{"formula": "zinc-blende GaAs", "sg": "F-43m", "case": "interstitial W, neutral", "xc": "HSE06", "remark": "from a small supercell, whose images affect the defect strongly", "distance from W to Ga (the 4 nearest Ga) [Å]": 2.56, "stretching force constant between W and Ga (the 4 nearest Ga) [eV/Å²]": 5.5, "distance from W to As (the 6 nearest As) [Å]": 2.85, "stretching force constant between W and As (the 6 nearest As) [eV/Å²]": 2.9}